First-principles data

With r²SCAN, we obtain for KLi3Se2 [P-3m1] an electronic permittivity of 4.01.
Calculations on the Lu-Mg-Cd compound LuMgCd<sub>2</sub> [Fm-3m] with phonons alone in r2SCAN, at 300 K yield a mean free path of electrons at 300 K in r2SCAN of 17.0 nm.
Calculations on LuTiO3 [Pnma] with r2SCAN+U yield a formation energy of -3.56 eV/atom.
Calculations on LiCu<sub>5</sub>BeBF<sub>16</sub> [P-1] with r2SCAN+rVV10 yield a formation energy of -2.37 eV/atom.
With r²SCAN, we obtain for CoYBN [P4/nmm] a formation energy of -1.15 eV/atom.
Calculations on SiOTe [Cmc21] with r2SCAN+rVV10 yield a volume of 24.0 Å³/atom.
With r²SCAN, we obtain for zirconium tritelluride (ZrTe<sub>3</sub>) [P2<sub>1</sub>/m] a formation energy of -0.82 eV/atom.
Calculations on tetragonal ZrOS [P4/nmm] with a calculation of effective masses (r2SCAN on HSE06's structure, without spin-orbit coupling) yield a hole mass in the lightest direction of 0.46 mₑ, a hole mass in the heaviest direction of 1.09 mₑ, a holes' distance to the next band at their edge of 0.00 eV, an electrons' least distance to the next band, among the states near their edge of 0.81 eV, a holes' least distance to the next band, among the states near their edge of 0.00 eV and a mean mass of the heavier carrier in r2SCAN of 0.57 mₑ.
With GGA-PBEsol, we obtain for Dy3Sc2S6 [C2/m] a formation energy of -2.12 eV/atom.
Calculations on AlLaGeSe<sub>4</sub> [Ama2] with the Wannier-Mott model (on r2SCAN's masses and permittivity) yield a binding energy of the exciton by the Wannier-Mott model of 0.095 eV and a radius of the exciton by the Wannier-Mott model of 10.4 Å.
With G0W0 from r2SCAN (with r2SCAN's spin-orbit coupling added), we obtain for CsSb<sub>3</sub>O<sub>4</sub>I<sub>2</sub> [P1] a computed least direct gap by G0W0 with spin-orbit coupling of 3.53 eV and a computed excess of the least direct gap over the band gap by G0W0 with spin-orbit coupling of 0.03 eV.
With r²SCAN, we obtain for the sodium strontium bismuth oxide NaSr<sub>3</sub>BiO<sub>6</sub> [R-3c] a volume of 15.3 Å³/atom.
Calculations on LaHI<sub>2</sub> [P6<sub>3</sub>/mmc] (temperature: 300, carriers: holes, doping: 19) with derived from HSE06 and from r2SCAN's bands with HSE06's correction to the gap (with spin-orbit coupling) yield a computed band gap with spin-orbit coupling of 3.89 eV.
With HSE, we obtain for InZnPO<sub>4</sub> [Pna2<sub>1</sub>] a computed least direct gap of 3.25 eV.
Calculations on the rhodium thallium indium selenide Rh<sub>3</sub>TlInSe<sub>2</sub> [R-3m] with r²SCAN yield a net magnetic moment of 0.00 μB/atom.
Calculations on the strontium iridium silicide SrIrSi<sub>3</sub> [I4mm] with r²SCAN yield a net magnetic moment of 0.00 μB/atom.